{"compound": "BaZnO2", "space_group": "P3121", "system": "Ba on Zn's site", "method": "DD-RSH-CAM", "transition level above valence band (+2/+1) [eV]": 1.27, "transition level below conduction band (+2/+1) [eV]": 4.17, "transition level above valence band (+1/0) [eV]": 1.75, "transition level below conduction band (+1/0) [eV]": 3.69}
{"compound": "(001)-oriented InBaP surface", "space_group": "Pnma, No. 62", "system": "In termination above Ba", "method": "r2SCAN+rVV10", "work function [eV]": 3.49}
{"compound": "zincite (ZnO)", "system": "defect pair of Mg on the Zn site and Ag on the Zn site", "method": "PBE0", "binding energy (positive if they attract) (Ag_Zn(+1) + Mg_Zn(0) → Ag_Zn–Mg_Zn(+1)) [eV]": 0.01, "binding energy (positive if they attract) (Ag_Zn(0) + Mg_Zn(0) → Ag_Zn–Mg_Zn(0)) [eV]": 0.01, "binding energy (positive if they attract) (Ag_Zn(-1) + Mg_Zn(0) → Ag_Zn–Mg_Zn(-1)) [eV]": 0.03}
{"compound": "o-HfO2", "space_group": "Pca21, No. 29", "system": "defect pair of Mg on the Hf site and F on the O site", "method": "r2SCAN", "remark": "the host may rearrange around F_O–Mg_Hf(+2); a lower state of F_O–Mg_Hf(+2) may be missing; the host may rearrange around Mg_Hf(+1)", "binding energy (positive if they attract) (F_O(+1) + Mg_Hf(+1) → F_O–Mg_Hf(+2)) [eV]": 0.41}
{"compound": "wolframite-type ScTaO4", "space_group": "P2/c", "system": "O vacancy, site 4g at 0.28 0.39 0.06, in the growth that favours it most", "method": "r2SCAN with HSE06 band edges", "remark": "further charges may be stable", "formation energy with Fermi level in mid gap [eV]": 0.19}
{"compound": "tetragonal PbTeO3", "system": "F on the O site, on the 4a site, fractional coordinates 0.12, 0.48, 0.6", "method": "HSE06", "transition level above valence band (+1/-1) [eV]": 3.01, "transition level below conduction band (+1/-1) [eV]": 0.81}
{"compound": "(100)-oriented MoVFeO7 surface", "space_group": "P-1, No. 2", "system": "O termination above O and Fe, from the bulk band edges", "method": "r2SCAN+U", "electron affinity [eV]": 5.31}
{"compound": "ordered Hf0.5Ti0.5O2", "space_group": "P2/c, No. 13", "system": "Cr on the Hf site", "method": "r2SCAN with HSE06 band edges", "remark": "further charges may be stable", "unpaired electrons (charge +2)": 0.00, "unpaired electrons (charge +1)": 1, "unpaired electrons (charge 0)": 2, "unpaired electrons (charge -1)": 3, "unpaired electrons (charge -2)": 4}
{"compound": "α-quartz SiO2", "space_group": "P3221, No. 154", "system": "defect pair of a Na interstitial defect and Mg on the Si site", "method": "r2SCAN", "remark": "the host may rearrange around Mg_Si–Na_i(+2); the host may rearrange around Mg_Si–Na_i(+1)", "transition level above valence band (+2/+1) [eV]": -0.25}
{"compound": "Mo2FeB2", "space_group": "P4/mbm", "system": "neutral Fe vacancy, Fe-rich", "method": "r2SCAN", "unrelaxed formation energy [eV]": 2.04, "change of net moment [μB]": 2.7}
{"compound": "(101)-oriented Sn4RuMg surface", "space_group": "I4/mcm, No. 140", "system": "Sn termination above Mg", "method": "r2SCAN", "work function [eV]": 4.10}
{"compound": "InAuS", "space_group": "P21/c, No. 14", "system": "S vacancy, in the growth limit that most favours this defect", "method": "r2SCAN with HSE06 band edges", "remark": "further charges may be stable", "formation energy with Fermi level at valence band top (charge +2) [eV]": 0.20, "formation energy with Fermi level at valence band top (charge +1) [eV]": 1.12, "formation energy with Fermi level at valence band top (charge 0) [eV]": 1.58}
{"compound": "zinc-blende GaAs", "space_group": "F-43m", "system": "Ga on As's site next to a vacancy of As", "method": "r2SCAN", "remark": "Ga_As–v_As can rearrange into a lower defect", "transition level above valence band (+2/+1) [eV]": -0.11, "transition level above valence band (+1/0) [eV]": 0.20, "transition level above valence band (0/-1) [eV]": 0.32}
{"compound": "LiSi2N3", "space_group": "Cmc21, No. 36", "system": "Li interstitial, in the growth limit that most favours this defect", "method": "r2SCAN with HSE06 band edges", "remark": "further charges may be stable", "formation energy with Fermi level at valence band top (charge +1) [eV]": -1.71}
{"compound": "Sn2CdBeAs4", "space_group": "I-4, No. 82", "system": "H interstitial defect, in the growth limit that most favours this defect", "method": "r2SCAN+rVV10 with HSE06 band edges", "formation energy with Fermi level in mid gap [eV]": 1.60}
{"compound": "IrCu2O5", "space_group": "C2/c, No. 15", "method": "r2SCAN", "volume [Å³/atom]": 10.3}